First-principles data

diamond-cubic Ge (Fd-3m), Bi on Ge's site next to P on Ge's site, at the measured lattice, charge +1, spin 1/2, about Cs symmetry, nucleus: Ge with 4 Ge at 2.44 to 2.45 Å, 8.35 Å from the atom with the most spin, mean of 2 alike; r2SCAN on HSE06 geometries (remark: this charge is never the stable one; the isotropic part lacks core polarization); isotropic ⁷³Ge hyperfine constant -16.9 MHz; ⁷³Ge anisotropic hf coupling A_aniso (A∥ = A_iso + 2A_aniso) -0.76 MHz